Calculated properties

Compound & Case & Functional & Remark & Initial-state In 1s binding energy relative to the average for indium in the defect-free film [eV] & Defect-induced initial-state shift in the In 1s binding energy of the same atom [eV] \\
\hline
amorphous In-Ga-Zn oxide (In:Ga:Zn = 10:1:1) & In atom (neighbours O at 2.15, 2.18, 2.20, 2.20, 2.28 and 2.32 Å; nearest metal In at 3.18 Å; 3.63 Å from the defect) at interstitial H (charge +1; as a hydroxyl; nearest metals In at 2.5 Å, In at 2.6 Å, In at 2.6 Å, In at 2.9 Å and In at 3.1 Å) & r²SCAN & not checked against measurements; a learned potential made the glass; without the cell's charged background, about 0.2 eV higher per unit of positive charge; with the core hole its sign may differ & -0.04 & -0.22 \\